Within B3LYP-D4/C-PCM with no outer waters, aqueous-phase [Ag(C$_5$H$_7$O$_2$)(OH)]− (linear, singlet, ligand bound by 1 C; ligand, in any protonation state: acetylacetonate) is found to have a largest harmonic vibrational wave number ν̃ of 3800 cm^-1. the [Ce(C$_6$H$_5$O$_7$)(OH)(H$_2$O)$_4$] species in an aqueous medium (square antiprismatic, singlet, ligand bound by 1 alcohol O and 2 carboxyl O, protonated at carboxyl O; ligand, in any protonation state: citrate) was studied in B3LYP-D4/C-PCM with no outer waters, where its largest harmonic vibrational wave number ν̃ equals 3840 cm^-1. Within B3LYP-D4/C-PCM with no outer waters, the [VOF(OH)(H$_2$O)$_3$] species in an aqueous medium (distorted octahedral, doublet) is found to have a largest harmonic vibrational wave number ν̃ of 3849 cm^-1. Within B3LYP-D4/C-PCM with no outer waters, the [In(C$_4$H$_4$O$_6$)(OH)(H$_2$O)$_4$] species in an aqueous medium (octahedral, singlet, ligand bound by 1 carboxyl O, protonated at alcohol O ×2; ligand, in any protonation state: L-tartrate) is found to have a largest harmonic vibrational wave number ν̃ of 3809 cm^-1. [Bi(C$_2$H$_7$NO)(OH)(H$_2$O)$_3$]2+ in water (pentagonal pyramidal, singlet, ligand bound by 1 alcohol OH and 1 amine N, protonated at coordinated alcohol O; ligand, in any protonation state: ethanolamine) was studied in B3LYP-D4/C-PCM with no outer waters, where its largest harmonic vibrational wave number ν̃ equals 3826 cm^-1. the [In(H$_2$PO$_4$)$_3$(H$_2$O)$_3$] species in an aqueous medium (octahedral, singlet, ligand bound by 3 phosphoryl O, protonated at phosphoryl O ×6; ligand, in any protonation state: phosphate) was studied in B3LYP-D4/C-PCM with no outer waters, where its largest harmonic vibrational wave number ν̃ equals 3779 cm^-1. the aqueous [Rh(NH$_3$)$_3$(H$_2$O)$_3$]³⁺ ion (octahedral, singlet) was studied in B3LYP-D4/C-PCM with no outer waters, where its largest harmonic vibrational wave number ν̃ equals 3787 cm^-1. aqueous [Fe(C6H5O2)(H2O)4]⁺ (octahedral, quintet, ligand bound by 1 phenolic O and 1 phenolic OH, protonated at coordinated phenolic O; ligand, in any protonation state: catecholate) was studied in B3LYP-D4/C-PCM with no outer waters, where its largest harmonic vibrational wave number ν̃ equals 3835 cm^-1.